| Compound | Space group | System | Theory | Remark | Result |
|---|---|---|---|---|---|
| Fe5Co2PdNi2 intermetallic | P4/mmm, No. 123 | +1.5% uniaxial strain along [001], other dimensions held | DFT-PBE | doubtful | energy relative to the unstrained structure 1.875 meV/atom |
| FeMn2CSn | P4/mmm, No. 123 | at 2 GPa | DFT-PBEsol | - | theoretical bandgap 0.0 eV |